crystal, system, functional, remark, initial-state O 1s binding energy relative to the average for oxygen in the defect-free film [eV], "O 1s binding energy shift in the initial-state approximation, relative to the same atom without the defect [eV]"
amorphous In-Ga oxide (In:Ga = 1:1), "O atom (bonded to 2 In and 1 Ga; 3.65 Å from the defect) at interstitial H (charge -1; as a hydroxyl; nearest metals Ga at 2.3 Å, In at 2.6 Å, In at 2.7 Å, Ga at 2.7 Å and Ga at 2.7 Å)", DFT-r2SCAN, "not checked against measurements; a learned potential made the glass; metals trap two of the electrons, and in HSE06 such forms are almost never as stable as charge +1; includes a lasting rearrangement of the glass; without the cell's charged background, about 0.2 eV higher per unit of positive charge; with the core hole its sign may differ", -0.78, -0.04
amorphous In-Ga-Zn oxide (In:Ga:Zn = 1:3:6), "O atom (bonded to 3 Ga; to 2 Ga and 1 Zn without the defect; 1.95 Å from the defect) at an O vacancy (charge +2; the missing O was bonded to 2 Ga and 1 Zn; nearest metals Ga at 1.6 Å, Ga at 2.0 Å, Zn at 2.4 Å, Ga at 3.3 Å and Zn at 3.3 Å)", DFT-r2SCAN, "not checked against measurements; a learned potential made the glass; includes a lasting rearrangement of the glass; without the cell's charged background, about 0.2 eV higher per unit of positive charge; with the core hole its sign may differ", 0.97, 1.04
a-In–Ga–Zn–O with cation ratio In:Ga:Zn = 2:1:2, "O atom (neighbours Ga at 1.89 Å (which has 4 O), In at 2.09 Å (6 O), In at 2.25 Å (6 O); 2.84 Å from the defect) at an O vacancy holding one H (charge -1; as H on metal; the missing O was bonded to 3 In and 1 Zn; nearest metals In at 1.8 Å, In at 2.2 Å, Zn at 2.2 Å, In at 2.3 Å and Zn at 3.7 Å)", DFT-r2SCAN, "not checked against measurements; a learned potential made the glass; it may ionize in a larger cell; metals trap two of the electrons, and in HSE06 such forms are almost never as stable as charge +1; without the cell's charged background, about 0.2 eV higher per unit of positive charge; with the core hole its sign may differ", -0.39, -0.67
amorphous In-Ga oxide (In:Ga = 1:2), "O atom (bonded to 2 In and 1 Ga; 3.45 Å from the defect) at an O vacancy with one H 2.3 Å away (charge -1; as H on metal; the missing O was bonded to 1 In and 3 Ga; the metals nearest to the vacant site are Ga at 1.6 Å, Ga at 1.7 Å, Ga at 2.3 Å, In at 2.7 Å and Ga at 3.3 Å)", DFT-r2SCAN, "not checked against measurements; a learned potential made the glass; metals trap two of the electrons, and in HSE06 such forms are almost never as stable as charge +1; without the cell's charged background, about 0.2 eV higher per unit of positive charge; with the core hole its sign may differ", -0.52, -0.32
a-In–Ga–Zn–O with cation ratio In:Ga:Zn = 1:2:1, "O atom (bonded to 1 In and 2 Ga; 3.99 Å from the defect) at interstitial H (charge -1; as a hydroxyl; nearest metals Zn at 2.5 Å, Ga at 2.5 Å, Ga at 2.6 Å, Zn at 2.9 Å and Ga at 3.1 Å)", DFT-r2SCAN, "not checked against measurements; a learned potential made the glass; it may ionize in a larger cell; metals trap two of the electrons, and in HSE06 such forms are almost never as stable as charge +1; includes a lasting rearrangement of the glass; without the cell's charged background, about 0.2 eV higher per unit of positive charge; with the core hole its sign may differ", -0.13, -0.41
amorphous Ga-Zn mixed oxide with a molar Ga-to-Zn ratio of 1:1, "O atom (bonded to 2 Ga and 1 Zn; 3.93 Å from the defect) at interstitial H (charge +1; as a hydroxyl; nearest metals Zn at 2.4 Å, Zn at 2.5 Å, Zn at 2.5 Å, Ga at 3.0 Å and Zn at 3.0 Å)", DFT-r2SCAN, "not checked against measurements; a learned potential made the glass; without the cell's charged background, about 0.2 eV higher per unit of positive charge; with the core hole its sign may differ", 0.01, 0.15
amorphous In-Zn oxide (In:Zn = 1:2), "O atom (bonded to 3 In and 1 Zn; to 2 In and 1 Zn without the defect; 2.81 Å from the defect) at an O vacancy (charge +2; the missing O was bonded to 2 In and 1 Zn; nearest metals In at 2.1 Å, Zn at 2.2 Å, In at 2.3 Å, Zn at 2.6 Å and Zn at 3.2 Å)", DFT-r2SCAN, "not checked against measurements; a learned potential made the glass; without the cell's charged background, about 0.2 eV higher per unit of positive charge; with the core hole its sign may differ", 0.44, 0.10
amorphous InGaZnO4 (cooled at 3 K/ps), "O atom (bonded to 3 In and 1 Zn; 3.06 Å from the defect) at interstitial H (charge +1; as a hydroxyl; nearest metals Ga at 2.5 Å, In at 2.7 Å, Ga at 2.9 Å, In at 3.1 Å and Zn at 3.1 Å)", DFT-r2SCAN, "not checked against measurements; a learned potential made the glass; without the cell's charged background, about 0.2 eV higher per unit of positive charge; with the core hole its sign may differ", -0.07, 0.04
amorphous In-Ga-Zn oxide (In:Ga:Zn = 1:4:1), "O atom (bonded to 2 Ga and 1 Zn; 3.65 Å from the defect) at an O vacancy holding two H (charge 0; as two H on metals; the missing O was bonded to 1 In, 1 Ga and 1 Zn; nearest metals Zn at 2.1 Å, Ga at 2.2 Å, In at 2.6 Å, Ga at 2.8 Å and Zn at 3.1 Å)", DFT-r2SCAN, not checked against measurements; a learned potential made the glass; with the core hole its sign may differ, 0.46, 0.04
a-In–Ga–Zn–O with cation ratio In:Ga:Zn = 2:3:1, "O atom (bonded to 2 Ga; to 2 In and 2 Ga without the defect; 2.70 Å from the defect) at an O vacancy with one H 2.9 Å away (charge -1; as H on metal; the missing O was bonded to 2 In and 2 Ga; the metals nearest to the vacant site are Zn at 0.9 Å, In at 2.2 Å, In at 2.4 Å, Ga at 2.6 Å and Zn at 3.4 Å)", DFT-r2SCAN, "not checked against measurements; a learned potential made the glass; metals trap two of the electrons, and in HSE06 such forms are almost never as stable as charge +1; without the cell's charged background, about 0.2 eV higher per unit of positive charge; with the core hole its sign may differ", -0.69, -0.11
amorphous In-Ga mixed oxide with a molar In-to-Ga ratio of 1:5, "O atom (bonded to 3 Ga; 2.26 Å from the defect) at an O vacancy (charge +2; the missing O was bonded to 1 In and 2 Ga; nearest metals In at 1.9 Å, Ga at 2.0 Å, Ga at 2.6 Å, Ga at 2.7 Å and In at 3.3 Å)", DFT-r2SCAN, "not checked against measurements; a learned potential made the glass; includes a lasting rearrangement of the glass; without the cell's charged background, about 0.2 eV higher per unit of positive charge; with the core hole its sign may differ", 0.15, 0.07
amorphous In-Zn mixed oxide with a molar In-to-Zn ratio of 1:1, "O atom (bonded to 2 In and 2 Zn; 2.78 Å from the defect) at interstitial H (charge -1; as H on metal; nearest metals Zn at 1.6 Å, In at 1.9 Å, Zn at 2.2 Å, In at 3.2 Å and In at 3.2 Å)", DFT-r2SCAN, "not checked against measurements; a learned potential made the glass; usually not the lowest form at this charge; without the cell's charged background, about 0.2 eV higher per unit of positive charge; with the core hole its sign may differ", 0.25, -0.23
a-In–Ga–Zn–O with cation ratio In:Ga:Zn = 3:2:1, "O atom (bonded to 2 In and 1 Ga; 3.22 Å from the defect) at interstitial H (charge +1; as a hydroxyl; nearest metals Ga at 2.4 Å, Ga at 2.6 Å, Ga at 2.6 Å, In at 2.6 Å and In at 2.9 Å)", DFT-r2SCAN, "not checked against measurements; a learned potential made the glass; without the cell's charged background, about 0.2 eV higher per unit of positive charge; with the core hole its sign may differ", -0.21, 0.16
amorphous In-Zn mixed oxide with a molar In-to-Zn ratio of 5:1, "O atom (bonded to 3 In and 1 Zn; 3.11 Å from the defect) at an O vacancy holding one H (charge -1; as H on metal; the missing O was bonded to 3 In; nearest metals In at 1.7 Å, In at 1.9 Å, In at 2.3 Å, Zn at 3.0 Å and In at 3.8 Å)", DFT-r2SCAN, "not checked against measurements; a learned potential made the glass; it may ionize in a larger cell; metals trap two of the electrons, and in HSE06 such forms are almost never as stable as charge +1; without the cell's charged background, about 0.2 eV higher per unit of positive charge; with the core hole its sign may differ", -0.12, -0.01
amorphous In-Ga-Zn oxide (In:Ga:Zn = 3:1:1), "O atom (bonded to 1 In and 2 Zn; 3.55 Å from the defect) at interstitial H (charge -1; as a hydroxyl; nearest metals Zn at 2.4 Å, Zn at 2.7 Å, In at 2.7 Å, In at 2.9 Å and In at 2.9 Å)", DFT-r2SCAN, "not checked against measurements; a learned potential made the glass; metals trap two of the electrons, and in HSE06 such forms are almost never as stable as charge +1; includes a lasting rearrangement of the glass; without the cell's charged background, about 0.2 eV higher per unit of positive charge; with the core hole its sign may differ", -0.58, 0.08
amorphous In-Zn mixed oxide with a molar In-to-Zn ratio of 1:3, "O atom (bonded to 1 In and 3 Zn; 3.38 Å from the defect) at an O vacancy (charge 0; the missing O was bonded to 2 In and 1 Zn; nearest metals In at 2.0 Å, In at 2.1 Å, Zn at 2.6 Å, Zn at 2.8 Å and Zn at 3.4 Å)", DFT-r2SCAN, not checked against measurements; a learned potential made the glass; it may ionize in a larger cell; with the core hole its sign may differ, 0.06, 0.01